Computed values

| Crystal | Symmetry | System | Theory | E_f [eV] |
|---|---|---|---|---|
| Ti4CuAl | P4/mmm | neutral Ti vacancy (next to 4 Al and 8 Ti), 24-atom cell, from the pure elements | GGA-PBEsol | 2.44 |